Calculated properties

With r2SCAN meta-GGA, we obtain for NaInSi2O6 pyroxene a density of 4.14 g/cm³, an energy above competing phases of -22 meV/atom and a cohesive energy of 5.60 eV/atom. In experiments on NaInSi2O6 (C2/c), the density is 4.13 g/cm³ (pyroxene, calculated from X-ray cell).
Calculations on Ruddlesden-Popper strontium orthotitanate with r2SCAN meta-GGA yield a density of 5.01 g/cm³, an energy above competing phases of -11 meV/atom and a cohesive energy of 6.14 eV/atom. When it is measured, the density is 4.7 g/cm³.
With r2SCAN meta-GGA, we obtain for Fe5Pd7 in P4/mmm a density of 10.17 g/cm³, an energy above competing phases of 10 meV/atom, a cohesive energy of 4.47 eV/atom and a states at Fermi level of 0.62 per eV per atom.
Calculations on tetragonal Tl2SnSb in #99 with r2SCAN meta-GGA yield a density of 8.85 g/cm³, an energy above competing phases of 64 meV/atom, a cohesive energy of 2.46 eV/atom and a states at Fermi level of 0.31 per eV per atom.
Calculations on Sb2AsSe in R-3m with r²SCAN+rVV10 yield a density of 6.58 g/cm³, an energy above competing phases of 136 meV/atom, a cohesive energy of 2.83 eV/atom and a states at Fermi level of 0.66 per eV per atom.
With BEEF-vdW, we obtain for TaRu7 in P-6m2 a density of 12.79 g/cm³, an energy above competing phases of 26 meV/atom and a states at Fermi level of 1.12 per eV per atom.
Calculations on tetragonal ReBe8Sn3Si4P16 in #82 with r2SCAN meta-GGA yield a density of 3.52 g/cm³, an energy above competing phases of 91 meV/atom and a cohesive energy of 4.06 eV/atom.
Calculations on trigonal ordered Ga0.5Al0.5N in #156 with r2SCAN meta-GGA yield a density of 4.75 g/cm³, an energy above competing phases of 8 meV/atom and a cohesive energy of 5.14 eV/atom.
With r2SCAN meta-GGA, we obtain for orthorhombic ZnInGaO4 (indium gallium zinc oxide) in #74 a density of 6.47 g/cm³, an energy above competing phases of 50 meV/atom and a cohesive energy of 4.43 eV/atom. In the lab, ZnInGaO4 (R-3m) shows a density of 6.1 g/cm³ (single crystal, epitaxial film, X-ray reflectivity).
With r2SCAN meta-GGA, we obtain for cubic ScCoNiSn in #216 a density of 7.69 g/cm³, an energy above competing phases of 22 meV/atom, a cohesive energy of 4.63 eV/atom and a states at Fermi level of 0.23 per eV per atom.
Calculations on hexagonal Na3Sc2Pb3 in #193 with r2SCAN meta-GGA yield a density of 5.88 g/cm³, an energy above competing phases of 24 meV/atom, a cohesive energy of 2.84 eV/atom and a states at Fermi level of 0.47 per eV per atom.
Calculations on tetragonal BaZnBi2 in #139 with r²SCAN+rVV10 yield a density of 8.15 g/cm³, an energy above competing phases of 1 meV/atom, a cohesive energy of 2.87 eV/atom and a states at Fermi level of 0.14 per eV per atom. When it is measured, the density is 7.98 g/cm³ (SrZnBi2 type, single crystal, X-ray density, X-ray diffraction).
With r2SCAN meta-GGA, we obtain for Sc5CN4 in I4/m a density of 4.18 g/cm³, an energy above competing phases of 101 meV/atom, a cohesive energy of 6.45 eV/atom and a states at Fermi level of 0.28 per eV per atom.
Calculations on Sc2BiO in P4/nmm with r²SCAN+rVV10 yield a density of 7.05 g/cm³, an energy above competing phases of 39 meV/atom, a cohesive energy of 5.51 eV/atom and a states at Fermi level of 0.45 per eV per atom.
Calculations on hexagonal Ba2Pd12Ge7 in #174 with r2SCAN meta-GGA yield a density of 9.25 g/cm³, an energy above competing phases of 46 meV/atom, a cohesive energy of 4.41 eV/atom and a states at Fermi level of 0.50 per eV per atom.
With r2SCAN meta-GGA, we obtain for tetragonal CaRuBi in #129 a density of 8.01 g/cm³, an energy above competing phases of 296 meV/atom, a cohesive energy of 3.88 eV/atom and a states at Fermi level of 0.83 per eV per atom.
Calculations on AgCu3Al4Se8 in P1 with r²SCAN+rVV10 yield a density of 4.88 g/cm³, an energy above competing phases of 6 meV/atom and a cohesive energy of 3.98 eV/atom.
With r2SCAN meta-GGA, we obtain for orthorhombic ordered Hg0.5Cd1.5AsBr in #51 a density of 5.69 g/cm³, an energy above competing phases of 6 meV/atom and a cohesive energy of 2.00 eV/atom.
With r²SCAN+rVV10, we obtain for tetragonal Mg3In5 in #139 a density of 5.80 g/cm³, an energy above competing phases of 14 meV/atom, a cohesive energy of 2.43 eV/atom and a states at Fermi level of 0.36 per eV per atom.
Calculations on triclinic Ba8Pt8Te9O47 in #1 (without spin polarization) with r²SCANh yield a density of 6.74 g/cm³.
Calculations on cubic Ca3GaO in #221 with r2SCAN meta-GGA yield a density of 3.15 g/cm³, a cohesive energy of 3.90 eV/atom and a states at Fermi level of 0.311 per eV per atom.
Calculations on monoclinic Sr2AgScO4 in #14 with r2SCAN meta-GGA yield a density of 4.87 g/cm³, an energy above competing phases of 67 meV/atom and a cohesive energy of 5.41 eV/atom.
With r2SCAN meta-GGA, we obtain for monoclinic ScSbS3 in #11 a density of 3.62 g/cm³, an energy above competing phases of 46 meV/atom and a cohesive energy of 4.27 eV/atom.
With r2SCAN meta-GGA, we obtain for Ti3V2Mn3 in Immm a density of 6.25 g/cm³, an energy above competing phases of 45 meV/atom, a cohesive energy of 4.24 eV/atom and a states at Fermi level of 0.77 per eV per atom.